Q: What does r2SCAN give for the Mössbauer hyperfine parameters of 193Ir in CaZn2IrO6 (C2/c)?
A: The iridium quadrupole splitting Δ is -2.61 mm/s, the Ir-site Vzz is -16.8 ×10²¹ V/m² and the EFG asymmetry parameter η at the Ir site is 0.20.

Task: estimate the r²SCAN+U result for MnGaIrO6 (C2/c).
Answer: Mn-site Vzz -1.88 ×10²¹ V/m², EFG asymmetry parameter η at the Mn site 0.85, Mn quadrupolar coupling constant CQ (absolute value) 15.0 MHz and Mn NQR frequency ν_NQR (highest line) 4.07 MHz